Computed values

AgSbOS (Pbcm) by r2SCAN shifted to the HSE06 gap → refractive index along the a axis at 589 nm 3.00, refractive index at 589 nm for light polarized along b 2.97, index of refraction for c-polarized light (589 nm) 3.37
skippenite (Bi₂TeSe₂) (R3̄m) by r2SCAN+rVV10 shifted to the HSE06 gap → index of refraction at 589 nm for light polarized perpendicular to the c-axis 6.27, index of refraction for c-polarized light (589 nm) 5.58
Sr₂GeSe₄ (P2₁) by r2SCAN+rVV10 shifted to the HSE06 gap → refractive index at 589 nm at 35° to the c axis 2.52, real part of the refractive index at 589 nm with the electric field 53° off the a axis 2.53, refractive index at 589 nm for light polarized along b 2.53
Ca3ZnO4 (Cmmm) by r2SCAN shifted to the HSE06 gap → refractive index along the a axis at 589 nm 1.93, refractive index at 589 nm for light polarized along b 1.93, index of refraction for c-polarized light (589 nm) 1.94
HgAg₂SiSe₃S (Cm) by r2SCAN+rVV10 shifted to the HSE06 gap → refractive index n for 589 nm light polarised nearly normal to the b–c plane 2.89, refractive index at 589 nm for light polarized along b 3.18, refractive index at 589 nm at 9° to the c axis 3.20
Ag₂Mn₂FeP₃O₁₂ (C2) by r2SCAN+U shifted to the HSE06 gap → refractive index at 589 nm for light polarized along b 1.94, refractive index at 589 nm at 3° to the c axis 2.00, refractive index n for 589 nm light polarised nearly normal to the b–c plane 2.15
Ti₂MnAg₂S₆ (P3̄1m) by r2SCAN shifted to the HSE06 gap → index of refraction at 589 nm for light polarized perpendicular to the c-axis 3.60, index of refraction for c-polarized light (589 nm) 4.08
BiGa2AlSe6 (C2/c) by r2SCAN+rVV10 shifted to the HSE06 gap → refractive index n for 589 nm light polarised nearly normal to the b–c plane 2.73, refractive index at 589 nm for light polarized along b 2.95, refractive index at 589 nm at 3° to the c axis 3.13